DFT results

| compound | system | functional | result |
|---|---|---|---|
| gaseous NbCl4(NHtBu) | name: (tert-butylamido)tetrachloroniobium | ωB97M-V//ωB97X-D3(BJ) | contribution of nitrogen 2p atomic orbitals to the molecular orbital that loses an electron on vertical ionization 50 %; contribution of chlorine 3p atomic orbitals to the molecular orbital that loses an electron on vertical ionization 28 %; contribution of carbon 2p atomic orbitals to the molecular orbital that loses an electron on vertical ionization 12 %; contribution of niobium 4d atomic orbitals to the molecular orbital that loses an electron on vertical ionization 6 %; root-mean-square orbital radius r_rms of the electron removed by vertical ionization 2.1 Å |
| gaseous Hf(SiCl3)(NMe2)3 | name: tris(dimethylamido)(trichlorosilyl)hafnium | ωB97M-V//ωB97X-D3(BJ) | contribution of nitrogen 2p atomic orbitals to the molecular orbital that loses an electron on vertical ionization 67 %; contribution of hydrogen 1s atomic orbitals to the molecular orbital that loses an electron on vertical ionization 17 %; contribution of hafnium 5d atomic orbitals to the molecular orbital that loses an electron on vertical ionization 10 %; root-mean-square orbital radius r_rms of the electron removed by vertical ionization 1.6 Å |